Simulation summary

rock-salt nickel monoxide(001) surface, 12.6 Å thick film by PET-OMat-S (machine-learned potential) (remark: not the ground state) → γ_surf 0.9 J/m^2